DFT results

compound & theory & remark & result \\
\hline
P-3m1 PdTe2(0001) on P-3m1 CaZn2P2(0001) & r2SCAN+rVV10 & - & shortest nearest-neighbor distance across the interface 2.72 angstrom; interface dipole 0.12 eV \\
cubic Mo (111) on rhombohedral Bi₂Te₃ (0001) & r2SCAN+rVV10 & this method failed a lab check: work of separation & interface separation energy 2.09 J m⁻² \\
trigonal SiTe₂ (0001) on cubic AlAs (110) & r2SCAN+rVV10 & - & shortest nearest-neighbor distance across the interface 2.61 angstrom; interface dipole 0.19 eV \\
tetragonal Ta₂Si (112) on an orthorhombic Ca₂Ge (100) substrate & r2SCAN+rVV10 with HSE06 band edges & this method failed a lab check: a barrier's change between two metals on one substrate & barrier height ΦBn 0.36 eV; barrier height ΦBp 0.34 eV \\
cubic PbSe (110) with a cubic Gd₂O₃ (110) overlayer & r2SCAN+rVV10 with HSE06 band edges & 4f levels left out & valence-band edge of Gd₂O₃ above that of PbSe -2.31 eV \\
P63/mmc Ti3AlC2(0001) on I41/amd HfSiO4(101) & r2SCAN+rVV10 & - & shortest nearest-neighbor distance across the interface 2.06 angstrom; interface dipole 2.53 eV \\
hexagonal LiPd (10-11) on trigonal SrMg₂Sb₂ (0001) & r2SCAN+rVV10 & this method failed a lab check: work of separation & interface separation energy 1.41 J m⁻² \\
TaCr2 on GaN(0001) & r²SCAN & - & interfacial energy 1.13 J m⁻² \\
cubic InAs (110) with an orthorhombic P₂O₅ (100) overlayer & r2SCAN+rVV10 with HSE06 band edges & - & valence-band edge of P₂O₅ above that of InAs -5.85 eV; conduction-band edge of P₂O₅ above that of InAs 1.47 eV \\
cubic TiW (111) [bcc (111)] on rhombohedral GaGeTe (0001) & r2SCAN+rVV10 & - & shortest nearest-neighbor distance across the interface 2.66 angstrom; interface dipole -1.16 eV \\
TiN (001) bonded to Ca-terminated CaZrO₃ (010) & r2SCAN+rVV10 & this method failed a lab check: a work of adhesion's change between two substrates & work of interfacial separation per unit area 1.01 J m⁻²; Wad (capped at 2γ_metal) 1.01 J m⁻²; wetting angle 116 deg \\
a-ZrO₂ covered by crystalline ReTa & r2SCAN with HSE06 band edges & a learned potential made the glass; doubtful & barrier height ΦBp 4.01 eV \\
CaSnO₃/Y₀.₅La₀.₅ScO₃ interface on a (001) CaSnO₃ substrate & a dielectric-dependent hybrid+SOC & this method failed a lab check: barrier for electrons & conduction-band edge of Y0.5La0.5ScO3 above that of CaSnO3 2.235 eV \\
Pnma PtSi(100) on Pnma TiB(001) & r2SCAN+rVV10 & - & interface separation energy 3.79 J m⁻²; shortest nearest-neighbor distance across the interface 1.94 angstrom; contact potential difference Φ(PtSi) − Φ(TiB) 1.20 eV \\
tetragonal CuAl₂ (110) on orthorhombic ScAlN₂ (010) [wurtzite (10-10)] & r2SCAN+rVV10 & - & shortest nearest-neighbor distance across the interface 1.85 angstrom; interface dipole 2.77 eV \\
cubic ScAl₃ (111) on cubic Li₂O (111) & r2SCAN+rVV10 & - & shortest nearest-neighbor distance across the interface 2.04 angstrom; interface dipole 3.29 eV \\